r²SCAN run on (213̄1) twin boundary in hcp Ru with Ta solute, X_Ru substitutional at the GB, distance to GB plane 2.2 Å, one X atom per 0.93 nm² (remark: this method missed its lab check) finished: E_seg vs. substitutional solute in bulk Ru (E_seg < 0: segregation favored) = -0.41 eV